Simulation summary

crystal; symmetry; case; functional; remark; result
AlB4N5; R3m; -2% biaxial strain in the (10-10) plane; GFN1-xTB (tight binding); -; "energy relative to the unstrained cell 12.68 meV/atom; mean in-plane stress, positive in tension -15.15 GPa"
HfZr2TiO8; P2; +0.75% shear strain between [010] and [001]; MACE-MPA-0 (machine-learned potential); -; "energy relative to the unstrained cell 0.095 meV/atom; shear stress 0.296 GPa"
NbTaP₂; Imm2; +1.2% (010) biaxial strain; SevenNet-0 (machine-learned potential); -; "energy relative to the unstrained cell 3.488 meV/atom; mean in-plane stress, positive in tension 2.835 GPa"
Cd₄SSe₂Te; P3m1; +1% biaxial strain parallel to (0001), zero out-of-plane strain; DFT (r2SCAN); -; "energy relative to the unstrained cell 1.554 meV/atom; mean in-plane stress, positive in tension 1.079 GPa"
SnHfSe₄; P3̄m1; +0.8% (0001) biaxial strain; MACE-MPA-0+D3(BJ) (machine-learned potential); -; "energy relative to the unstrained cell 1.266 meV/atom; mean in-plane stress, positive in tension 0.981 GPa"
CuPt-ordered AlGaAs₂; R3m; ε_[0001] = +3.6%, uniaxial; DFT (PBEsol); -; "energy relative to the unstrained cell 11.27 meV/atom; uniaxial stress, positive in tension 4.385 GPa"
Ba2CuWO6; Fm-3m; +2.4% shear strain between [110] and [001]; PET-OMat-S (machine-learned potential); -; "energy relative to the unstrained cell 1.913 meV/atom; shear stress 1.836 GPa"
CdZn9; Amm2; +1.5% biaxial strain in the (001) plane; SevenNet-0 (machine-learned potential); -; "energy relative to the unstrained cell 0.686 meV/atom; mean in-plane stress, positive in tension 0.410 GPa"
ScY; P6̄m2; ε_[0001] = -0.75%, uniaxial; PET-MAD-S 1.6 (machine-learned potential); -; "energy relative to the unstrained cell 0.319 meV/atom; uniaxial stress, positive in tension -0.486 GPa"
nickeline (NiAs); P6₃/mmc; -1% (0001) biaxial strain; MACE-MPA-0 (machine-learned potential); -; "energy relative to the unstrained cell 2.862 meV/atom; mean in-plane stress, positive in tension -3.107 GPa"
RuWO₄; P4̄2₁m; +3% biaxial strain parallel to (001), zero out-of-plane strain; DFT (PBEsol); doubtful; energy relative to the unstrained cell 36.84 meV/atom
WTiLi₂O₆; R3; ε_[0001] = +1.2%, uniaxial; MACE-MPA-0 (machine-learned potential); -; "energy relative to the unstrained cell 0.801 meV/atom; uniaxial stress, positive in tension 2.039 GPa"
Cd2SeTe; R3m; -2.4% biaxial strain in the (0001) plane; SevenNet-0 (machine-learned potential); -; "energy relative to the unstrained cell 6.016 meV/atom; mean in-plane stress, positive in tension -1.286 GPa"
NbTaO₅; Pmn2₁; +1.5% (001) biaxial strain; PET-OMat-S (machine-learned potential); -; "energy relative to the unstrained cell 4.419 meV/atom; mean in-plane stress, positive in tension 3.176 GPa"
SnZn₂GeO₆; R3; +2.4% biaxial strain parallel to (0001), zero out-of-plane strain; optB88-vdW; -; "energy relative to the unstrained cell 16.30 meV/atom; mean in-plane stress, positive in tension 9.253 GPa"
Co₃Ir; P6̄m2; +2% biaxial strain parallel to (0001), zero out-of-plane strain; PET-OMat-S (machine-learned potential); -; "energy relative to the unstrained cell 15.27 meV/atom; mean in-plane stress, positive in tension 9.633 GPa"
Mo₂W; Fmmm; ε_[010] = -1%, uniaxial; EAM (force field); -; "energy relative to the unstrained cell 1.697 meV/atom; uniaxial stress, positive in tension -3.442 GPa"
NbTaTe₄; P6̄m2; -2% (0001) biaxial strain; rev-vdW-DF2; doubtful; energy relative to the unstrained cell 9.085 meV/atom
SnSi₂O₆; C222; +4.5% biaxial strain parallel to (001), zero out-of-plane strain; rigid-ion Morse (force field); -; "energy relative to the unstrained cell 44.51 meV/atom; mean in-plane stress, positive in tension 8.778 GPa"
La₂Sb; I4/mmm; +1.6% biaxial strain parallel to (001), zero out-of-plane strain; PET-OMAD-S (machine-learned potential); -; "energy relative to the unstrained cell 5.175 meV/atom; mean in-plane stress, positive in tension 1.590 GPa"
Cr₃LiO₈; Pnnm; +2% strain along the [001] axis, no transverse cell relaxation; PET-OMat-S (machine-learned potential); not the ground state; "energy relative to the unstrained cell 2.523 meV/atom; uniaxial stress, positive in tension 3.195 GPa"
AlGaO₃; R3c; +1.5% (0001) biaxial strain; PET-OMat-S+D3(BJ) (machine-learned potential); -; "energy relative to the unstrained cell 6.173 meV/atom; mean in-plane stress, positive in tension 7.062 GPa"
wurtzite ZnO; P63mc; +1% uniaxial strain along [11-20]; DFT (PBEsol); -; "energy relative to the unstrained cell 0.414 meV/atom; uniaxial stress, positive in tension 1.164 GPa"
In2O3; C2/m; +1% biaxial strain in the (100) plane; PET-OMAD-S+D3(BJ) (machine-learned potential); -; "energy relative to the unstrained cell 1.966 meV/atom; mean in-plane stress, positive in tension 2.392 GPa"